PBE gives the (100) surface plane of orthorhombic WRuO₄ (tungsten ruthenium oxide) [Cmmm] (d_slab = 13.6 Å) a work function φ of 5.63 eV.

PBE predicts that the (100) surface of ZrTiO4 [C2/m] (5.1 Å film) has a surface formation energy of 1.06 J/m2.

r2SCAN gives Ba substituting for K in K2MnS2 [Ibam] (25% Ba) a total spin magnetic moment of the cell of 9 μ_B and a largest single-site spin moment (m_max) of 3.961 μ_B.

HSE06 predicts that a neutral Te vacancy (site 2 of 6) in a sheet of ScBiSb2Te6 (20-atom cell) has a calculated width of the largest electronic gap close to E_F of 0.590 eV and a calculated occupied-unoccupied gap of 0.590 eV.

PBE predicts that a (100) film of Y3Ag2 (about 8 Å thick) has a cell length a of 3.765 angstrom, a cell length b of 8.341 angstrom, an average nearest-neighbor distance of 2.983 angstrom and a vertical height h between the lowest and highest atoms of 6.244 angstrom.

rev-vdW-DF2 predicts that a sheet of alpha-MoO₃ [Pnma] (number of layers: 2) has an average nearest-neighbor distance of 1.769 angstrom, a vertical height h between the lowest and highest atoms of 13.50 angstrom and a mean spacing of neighbouring layers of 7.195 angstrom.

AM05 predicts that a (010) film of TiSi₂ (titanium silicide) (approximately 8 Å thick, with Ge on the outermost Si sites) has a work function φ of 4.46 eV.

PBE gives orthorhombic Cs₂CoS₂ (cesium cobalt sulfide) [Ibam] a magnetic moment per atom of 0.60 μ_B/atom.

r2SCAN+D3(BJ) gives a neutral vacant Nb site (VNb) in hexagonal NbTiS₄ (niobium titanium sulfide) [P6̄m2] (periodic cell with 24 atoms) a density of electronic states g(E) within roughly 0.4 eV on either side of the Fermi level of 0.433 states/eV per atom.

PBE predicts that rhombohedral GdInN₂ (gadolinium indium nitride) [R3̄m] has a cell length a of 3.483 angstrom, a length of lattice vector c of 16.26 angstrom, a density of 8.751 g/cm3, an average nearest-neighbor distance of 2.420 angstrom and a shortest nearest-neighbor distance of 2.415 angstrom.

PBEsol gives a neutral C vacancy (next to 1 Hf, 2 Nb and 3 Ta) in HfTa2NbC4 [P2/m] (32-atom cell, from the pure elements) a ΔE_f of 0.42 eV.

PBE predicts that the trigonal Zn₃S₂Se (112̄0) surface [P3m1] (d_slab = 7.7 Å) (remark: doubtful: it includes the strain energy of another functional's geometry) has a surface formation energy of 0.34 J/m2.

LDA gives a sheet of trigonal Sn₃GeSe₈ [P3̄m1] (number of layers: 2) an E_vac − E_VBM of 5.97 eV.

PBEsol predicts that trigonal Si₄Ge₃Sn [P3m1] has a volume of 22.5 A^3/atom.

PBEsol predicts that monoclinic Ti₂SiO₆ [C2] has a calculated band gap of 3.63 eV.

PBE predicts that a Ni dopant on a Co site (NiCo) in orthorhombic CoTe₂ [Pnnm] (25% Ni-doped) has a cell length a of 5.355 angstrom, a length of lattice vector c of 3.934 angstrom, an average bond length at the dopant site (6 nearest neighbors) of 2.629 angstrom and a relative variation of the volume per atom of 1.147 %.

HSE03 gives Br substituting for S in a sheet of GeS (1 in 16) (remark: doubtful) a total spin magnetic moment of the cell of 1 μ_B.

rSCAN gives a sheet of AlB3N4 (remark: doubtful: it includes the strain energy of another functional's geometry) an E_mix (reference: BN and AlN sheets of the same type) of 277.9 meV per atom.

LDA gives monoclinic Sn₂Ge₂CSi₇ [Cm] (remark: doubtful: it includes the strain energy of another functional's geometry) a formation energy of 0.26 eV atom⁻¹.

r2SCAN gives the (11-20) surface of MgZnSSe [P3m1] (8.1 Å film) (remark: doubtful: it includes the strain energy of another functional's geometry) a surface formation energy of 0.50 J/m2.

HSE06 gives a sheet of CdMnBr2Cl2 a largest single-site spin moment (m_max) of 4.487 μ_B.

PBEsol0 gives rhombohedral Ti₂Pt₂GeSi [R3m] a calculated width of the largest electronic gap close to E_F of 2.394 eV and a calculated occupied-unoccupied gap of 2.394 eV.

rev-vdW-DF2 predicts that the (112̄0) surface plane of rhombohedral HfZrSe₄ (hafnium zirconium selenide) [R3̄m] (d_slab = 5.0 Å) (remark: doubtful) has a work function φ of 4.98 eV.

r2SCAN predicts that the (112̄0) surface plane of rhombohedral InGaAl₂P₄ (indium gallium aluminum phosphide) [R3m] (d_slab = 7.9 Å) has a CBM depth below vacuum of 4.15 eV.